First-principles data

At the RPBE level, LaPO4 (space group P21/c) (remark: of the electrons alone, at long wavelengths) shows a refractive index of 1.87 and a birefringence of 0.0838. Measurements on it find a refractive index of 1.787 (monazite, at 589 nm, middle principal value).